Calculated properties

- cubic BaMoO3, -2% strain applied along the [111] axis: SG4 minimum optical phonon frequency ω_min at the Γ point (imaginary modes negative) 134.6 1/cm
- LiScAuAl (F-43m): rev-vdW-DF2 heat of formation -0.69 eV atom⁻¹
- LaAgN (P4/nmm): PET-MAD-S 1.6 (machine-learned potential) (remark: without LO-TO splitting) maximum zone-center phonon frequency (no LO-TO splitting) 386 1/cm
- NiCoGa2 (P4/mmm): DFT-r2SCAN atomic volume 11.7 A^3/atom
- ordered Ga0.8Al0.2P0.8Sb0.2 (Imm2): MACE-MPA-0 (machine-learned potential) heat of formation -0.37 eV atom⁻¹
- B1 gallium(III) phosphide: DFT-r2SCAN heat of formation -0.03 eV atom⁻¹; vs experiment: GaP (sphalerite, F-43m): formation enthalpy -24.4 kcal/mol (298 K, dissociation pressure)
- LaCo2NiCu2 (Cccm): DFT-PBEsol heat of formation -0.07 eV atom⁻¹
- Ag2PbS3 (Cmc21): SevenNet-0 (machine-learned potential) shear modulus (VRH average) 3.25 GPa, Hill Young's modulus E_H 9.53 GPa, Poisson's ratio (Hill) 0.468, polycrystalline P-wave velocity 3.101 km/s, S-wave velocity of the polycrystalline material 0.765 km/s, elastic Debye temperature θ_D 87.90 K
- ordered Ba2Si0.25Ge0.75O4 (Pm): r2SCAN+rVV10 (remark: doubtful) m_h* (harmonic average over directions) 3.196 m₀
- AuIn3Sb2Te2 (P-4m2): DFT-PBEsol shear modulus (VRH average) 17.21 GPa, Hill Young's modulus E_H 45.89 GPa, stiffness matrix element C11 73.16 GPa, stiffness matrix element C12 26.13 GPa, stiffness matrix element C13 38.66 GPa, stiffness matrix element C33 60.05 GPa
- MnFe2Co (I4/mmm): DFT-PBEsol (remark: doubtful) stiffness matrix element C12 141.8 GPa, stiffness matrix element C13 123.5 GPa, stiffness matrix element C33 303.9 GPa, stiffness matrix element C44 180.8 GPa, maximum spin magnetic moment on a single atom 2.257 μB, Poisson's ratio (Hill) 0.202
- orthorhombic antimony(III) selenide (Pnma), +2% strain applied along the [001] axis: r2SCAN+D3(BJ) theoretical electronic band gap 1.20 eV; vs experiment: unstrained Sb2Se3 (orthorhombic, Pnma): band gap 1.2 eV (0 K, approximate)